DFT results

## hexagonal Rb4Cu6O5 (space group P-62c), temperature: 300
Boltzmann equation in r2SCAN+U results
mean fractional linewidth ⟨Γ/ω⟩ at T = 300 K from the r2SCAN+U phonon Boltzmann equation: 6.10 %
proportion of κ_lat due to intermode phonon tunnelling at 300 K (Boltzmann transport, r²SCAN+U): 47.00 %